alpha-Al2O3 (R-3c), Pt on Al's site, net spin 1 μB at charge +2 and 0 μB at charge +1 by HSE (remark: from an extrapolated curve; such values missed their lab check) → relaxation energy (charge +2, from the geometry of charge +1) 0.84 eV, Huang Rhys factor (charge +2, from the geometry of charge +1) 11
ZrHfO₄ (Pc), complex formed by Si incorporated on the Hf sublattice and the O vacancy (SiHf–VO), on the O site with 2 Hf + 1 Zr neighbours at a mean 2.11 Å, net spin 0 μB at charge +2 and 1 μB at charge +1 by r²SCAN (remark: one charge is never the lowest (negative U); such values missed their lab check) → relaxation energy (charge +2, from the geometry of charge +1) 1.17 eV, Huang Rhys factor (charge +2, from the geometry of charge +1) 39, effective phonon energy (charge +2, along the +2/+1 configuration coordinate) 25 meV, effective phonon energy (charge +1, along the +2/+1 configuration coordinate) 25 meV
monoclinic ZrO₂, Ba incorporated on the Zr sublattice (BaZr), net spin 1 μB at charge +1 and 0 μB at charge 0 by HSE (remark: the same atoms are lower as another defect; from an extrapolated curve; such values missed their lab check) → relaxation energy (charge +1, from the geometry of charge 0) 1.09 eV, Huang Rhys factor (charge +1, from the geometry of charge 0) 26
2H-AlN, Cr incorporated on the Al sublattice (CrAl), net spin 1 μB at charge +2 and 2 μB at charge +1 by r²SCAN (remark: such values missed their lab check) → relaxation energy (charge +2, from the geometry of charge +1) 0.61 eV, Huang Rhys factor (charge +2, from the geometry of charge +1) 6.8, effective phonon energy (charge +2, along the +2/+1 configuration coordinate) 81 meV, relaxation energy (charge +1, from the geometry of charge +2) 0.66 eV, Huang Rhys factor (charge +1, from the geometry of charge +2) 7.4, effective phonon energy (charge +1, along the +2/+1 configuration coordinate) 82 meV
monoclinic HfO2 (P21/c), S on O's site next to a vacancy of O, on the O site with 3 Hf neighbours at a mean 2.08 Å and the O site with 3 Hf neighbours at a mean 2.08 Å, net spin 1 μB at charge +3 and 0 μB at charge +2, in a metastable form at charge +2 by DD-r²SCAN (remark: it has rearranged away from the named sites; one charge is never the lowest (negative U); such values missed their lab check) → relaxation energy (charge +3, from the geometry of charge +2) 1.06 eV, Huang Rhys factor (charge +3, from the geometry of charge +2) 30, effective phonon energy (charge +3, along the +3/+2 configuration coordinate) 29 meV, relaxation energy (charge +2, from the geometry of charge +3) 1.32 eV, Huang Rhys factor (charge +2, from the geometry of charge +3) 37, effective phonon energy (charge +2, along the +3/+2 configuration coordinate) 31 meV
diamond cubic Si, complex formed by substitutional Au and Li at an interstitial site (Au_Si–Liᵢ), net spin 1 μB at charge -1 and 0 μB at charge -2 by HISS (remark: such values missed their lab check) → relaxation energy (charge -1, from the geometry of charge -2) 0.12 eV, Huang Rhys factor (charge -1, from the geometry of charge -2) 6.4, effective phonon energy (charge -1, along the -1/-2 configuration coordinate) 19 meV, relaxation energy (charge -2, from the geometry of charge -1) 0.12 eV, Huang Rhys factor (charge -2, from the geometry of charge -1) 6.4, effective phonon energy (charge -2, along the -1/-2 configuration coordinate) 18 meV